An O atom (bonded to 1 In, 1 Ga and 1 Zn; 3.50 Å from the defect) at an O vacancy holding two H (charge 0; as two H on metals; the missing O was bonded to 1 Ga and 2 Zn; nearest metals Zn at 1.7 Å, Ga at 2.2 Å, Zn at 2.6 Å, Zn at 3.3 Å and Ga at 3.7 Å) in amorphous InGaZnO4 of low density (5.53 g/cm³) was studied in HSE06 on r2SCAN geometries (remark: such values missed their lab check; a learned potential made the glass; includes a lasting rearrangement of the glass), where its nuclear quadrupole coupling constant C_Q of ¹⁷O equals 5.17 MHz.